r²SCAN+rVV10 run on Ba2IrBiN in P4/mmm finished: reflectivity (450 nm) = 41 %, reflectivity (550 nm) = 44 %, reflectivity (633 nm) = 48 %, reflectivity (650 nm) = 49 %
r2SCAN run on Y4Se7 in P-42m finished: CIELAB lightness = 49, redness (a*) = -4, CIE 1976 b* coordinate = -11, CIE 1976 a,b chroma = 12
r²SCAN+U run on Tl2LaCu3F12 in No. 2 finished: net spin moment with SOC = 2.00 μB per formula unit
r2SCAN run on Ca3CrN3 in No. 176 finished: C_abs/V of a small sphere in water (400–700 nm) = 14 μm²/μm³, C_abs/V of a small sphere in water (700–1350 nm) = 5.2 μm²/μm³
r2SCAN run on Li4CaP2 in R-3m finished: valence-band separation E_v1 − E_v2 = 0.00 eV
HSE06 run on Rb2RuCl6 in No. 225 finished: calculated band-gap energy = 1.7 eV
HSE06 run on melilite-type Pr2Be2GeO7 (remark: 4f levels left out) finished: calculated direct gap E_g^dir = 6.09 eV
r²SCAN+rVV10 run on RbTlCuI3 in No. 63 finished: E_hull = 51 meV atom⁻¹, cohesive energy = 2.78 eV per atom, volumetric mass density = 5.32 g cm⁻³, formation energy E_f calculated with spin–orbit coupling (SOC) = -0.795 eV per atom
r2SCAN run on Sc3Zn3N in No. 227 finished: ΔH_f = -0.9 eV per atom
r2SCAN run on Y13Sc3 in Amm2 finished: magnetisation μ_0M = 0.25 T, degree of spin polarisation at the Fermi energy = -2 %
r2SCAN run on Ca2Pt5Cu2In in No. 127 finished: interband ε_2 at 3 eV = 12, interband ε_2 at 5 eV = 5.8
r²SCAN+rVV10 run on YFe in No. 166 finished: wavelength at the reflectance minimum = 690 nm, reflectance at the local minimum of the reflection spectrum = 46 %